a 6-atom iridium nucleus on the clean ZrN(100) surface (lowest-energy flat-lying configuration) was studied in r2SCAN+rVV10 (remark: the flat form isn't level), where its shortest Ir-Ir distance within the cluster equals 2.52 Å, its shortest distance to a surface N atom equals 1.96 Å, its net Bader charge on the cluster equals -3.59 e, its net Hirshfeld spin moment on the cluster equals 1.3 μB and its adhesion energy against the free cluster frozen in this shape (positive if bound) equals 18.51 eV.
the gas-phase ligand-exchange reaction HfI<sub>4</sub> + AlH<sub>3</sub> → HfHI<sub>3</sub> + AlH<sub>2</sub>I was studied in collision-limit rate theory on ωB97M-V//ωB97X-D3(BJ) (remark: not checked against measurements; no saddle was found, and the real rate may be far lower), where its log10 of an upper bound on the reaction probability per collision (100 °C, high-pressure limit) equals -3.0, its log10 of an upper bound on the reaction probability per collision (200 °C, high-pressure limit) equals -1.9, its log10 of an upper bound on the reaction probability per collision (300 °C, high-pressure limit) equals -1.2 and its log10 of an upper bound on the reaction probability per collision (400 °C, high-pressure limit) equals -0.8.
Within r2SCAN ΔSCF, an N atom (bonded to 5 Ti at 2.09 to 2.15 Å and 1 La at 2.84 Å; bonded to the added La; in the electrode's outer plane) at La on Hf's site (2.8 Å into the monoclinic HfO2(010) from the electrode's outer plane) in a stack of monoclinic HfO2(010) between TiN(001) electrodes (remark: atoms' shifts narrowly missed their lab check; one small model of the interface; the stack has a lower, rebuilt form) is found to have a core-level N 1s binding-energy shift (relative to the same atom without the defect) of -0.02 eV.
gaseous AlCl3(py)⁺ (doublet, cation of: trichloro(pyridine)aluminium) was studied in ωB97X-D3(BJ), where its shortest Al-Cl distance (center to ligand) equals 2.050 Å, its longest Al-Cl distance (center to ligand) equals 2.180 Å, its Al-N distance equals 1.907 Å, its smallest Cl-Al-Cl angle equals 75 degrees, its largest Cl-Al-Cl angle equals 123 degrees and its smallest Cl-Al-N angle equals 109 degrees.